When GaAl2BN4 (Pm) is calculated with DFT-HSE06, the conduction-band effective mass is 0.40 m_0. We ran DFT-HSE06 on O4TaY (Cmc2_1) and found that its conduction-band effective mass is 1.58 m_0. When Cd3Mg3Se5Te (P3m1) is calculated with optB88-vdW, the conduction-band effective mass is 0.11 m_0. When NaPSr (F-43m) is calculated with DFT-PBEsol, the conduction-band effective mass is 0.21 m_0. We ran PBEsol+D3(BJ) on Cd3SSeTe (Cm) (remark: doubtful: the gap is so narrow that the bands may be inverted) and found that its conduction-band effective mass is 0.05 m_0. We ran DFT-r2SCAN on ordered Na1.5Li0.5ZrSe3 (C2/m) and found that its conduction-band effective mass is 0.68 m_0. When GaNbO6Sr2 (I4/m) is calculated with MS1 (remark: doubtful), the conduction-band effective mass is 1.53 m_0. We ran DFT-r2SCAN on Sr2LuAsO6 (C2/m) and found that its conduction-band effective mass is 0.41 m_0. We ran DFT-r2SCAN on TiSiO4 (Pnc2) and found that its conduction-band effective mass is 2.38 m_0. When InLuO8Sb2 (Cm) is calculated with DFT-PBEsol, the conduction-band effective mass is 0.32 m_0. When ordered AlP0.4Sb0.2As0.4 (C2) is calculated with r2SCAN+D4 (remark: doubtful), the conduction-band effective mass is 0.32 m_0. We ran DFT-HSE06 on ordered HgS0.75Te0.25 (Pmn2_1) (remark: doubtful: the gap is so narrow that the bands may be inverted) and found that its conduction-band effective mass is 0.03 m_0. We ran DFT-PBEsol on Na2ThPbSeS3 (Pm) and found that its conduction-band effective mass is 0.86 m_0. When Al2Se2S (Cm) is calculated with HSE06+D3(BJ) (remark: doubtful), the conduction-band effective mass is 0.35 m_0. We ran DFT (LDA) on Cl3InLi2 (Immm) and found that its conduction-band effective mass is 0.57 m_0. We ran r2SCAN+rVV10 on NOV (I4_1md) and found that its conduction-band effective mass is 0.46 m_0.